Task: estimate the r2SCAN result for a (010) slab of ordered HgSe0.2Te0.8 [Cm, No. 8] (6.8 Å film).
Answer: ionization energy 5.16 eV

Task: estimate the r²SCAN+D3(BJ) result for Sb(Te) (site 2 of 2) in Pt3Se4Te2 [R3, No. 146] (1 in 8).
Answer: lattice constant a 6.663 Å, lattice constant c 15.33 Å, mean distance from the doped site to its 3 nearest neighbours 2.652 Å and change in volume per atom -0.978 %

Q: What does HSE06 give for the (100) surface of Au5Cu [Cmmm] (9.8 Å film) (remark: doubtful)?
A: The density of states within about 0.2 eV of the Fermi level is 0.261 states/eV per atom.

Q: What does HSE06 give for a (110) slab of TiVO4 [C222_1, No. 20] (9.2 Å film) (remark: doubtful: the cells may differ in a second way, such as a distortion that only some of them made, so their differences needn't come from the stated change)?
A: The largest spin moment on one atom is 1.539 μB.

Task: estimate the r2SCAN result for Zr2HfMoC4 [P2/m, No. 10].
Answer: volume 12.1 Å³ per atom

Task: estimate the PET-MAD-S 1.6 (machine-learned potential) result for neutral V(Te) in Cu2Te [C2/m, No. 12] (24-atom cell, Te-rich) (remark: doubtful: it includes the strain energy of another functional's geometry).
Answer: formation energy 1.77 eV

Task: estimate the OFR2 result for PbO2 [Pnma, No. 62].
Answer: density of states within about 0.4 eV of the Fermi level 0.583 states/eV per atom

Task: estimate the r2SCAN result for the (11-20) surface of La6Co2Pd [P-31m] (3.5 Å film) (remark: doubtful).
Answer: density of states within about 0.2 eV of the Fermi level 1.202 states/eV per atom

Q: What does PBEsol+DMFT give for SrMnSn [P4/nmm, No. 129]?
A: The largest lasting moment of a d shell in the paramagnet is 4.698 μB and the largest instantaneous moment of a d shell is 4.734 μB.

Q: What does PBEsol give for the (010) surface of TlHgCl3 [Pnma] (8.6 Å film)?
A: The mean distance to the nearest neighbour is 2.560 Å, the distance between the film's outermost nuclei is 7.804 Å and the shortest distance between two atoms is 2.328 Å.

Q: What does r²SCAN+rVV10 give for TaWSe3Te [P3m1, No. 156]?
A: The density of states within about 0.4 eV of the Fermi level is 0.387 states/eV per atom.

Task: estimate the r2SCAN result for neutral As(Ga) (site 4 of 6) in Ga6NPAs4 [Cm, No. 8] (36-atom cell).
Answer: largest shift of a host atom 0.884 Å

Task: estimate the r2SCAN result for a (100) slab of Y4Al2O [I4/mmm, No. 139] (9.1 Å film).
Answer: surface energy 1.17 J/m²

Task: estimate the HSE06 result for YSb7 [Pm] (far pair) (remark: doubtful: it includes the strain energy of another functional's geometry).
Answer: interaction energy of the pair (negative for attraction) -0.323 eV

Task: estimate the OFR2 result for Li substituting for Hg (site 1 of 2) in Hg2ZnTe3 [P3m1] (1 in 8) (remark: doubtful: it includes the strain energy of another functional's geometry).
Answer: substitution energy -0.98 eV

Task: estimate the HSE06 result for a (110) slab of La2ScZn [P4mm, No. 99] (10.0 Å film).
Answer: calculated band gap 0.00 eV